Within r2SCAN+rVV10, Mg3PN (P63/mmc) is found to have an atomic volume of 16.5 Å^3/atom. Gd3MgAu4 (Im-3m) was studied in r2SCAN+rVV10, where its atomic volume equals 22.1 Å^3/atom. Ta4FeNiB4 (P4/mnc) was studied in r²SCAN, where its signed distance to the hull of all other phases (positive above) equals 42 meV/atom and its DOS at EF equals 0.36 per eV per atom. Within r²SCAN, Li2Ag2Sn (R-3m) is found to have a mass per unit volume of 6.55 g cm⁻³, a signed distance to the hull of all other phases (positive above) of 36 meV/atom, an atomization energy per atom of 2.69 eV/atom and a DOS at EF of 0.24 per eV per atom.